{"compound": "MnTi4Sb2", "space_group": "I4/mcm", "method": "r2SCAN", "maximum on-site magnetic moment [Bohr magnetons]": 2.36, "magnetic polarization J [T]": 0.08, "unsigned degree of spin polarisation at E_F [%]": 52, "FM stabilisation energy against the most favourable competing order [meV per magnetic atom]": 31}
{"compound": "CoTe2O5", "space_group": "Pnma", "method": "r²SCAN+U", "maximum on-site magnetic moment [Bohr magnetons]": 2.60, "magnetic polarization J [T]": 0.00, "FM stabilisation energy against the most favourable competing order [meV per magnetic atom]": -4}
{"compound": "Pt2Cr", "space_group": "Cmmm", "method": "r2SCAN", "maximum on-site magnetic moment [Bohr magnetons]": 3.12, "magnetic polarization J [T]": 0.00, "unsigned degree of spin polarisation at E_F [%]": 0.00, "FM stabilisation energy against the most favourable competing order [meV per magnetic atom]": -207}
{"compound": "AgIn24As7Se48", "space_group": "P1", "method": "r²SCAN+rVV10", "maximum on-site magnetic moment [Bohr magnetons]": 0.28, "magnetic polarization J [T]": 0.00, "FM stabilisation energy against the most favourable competing order [meV per magnetic atom]": -5}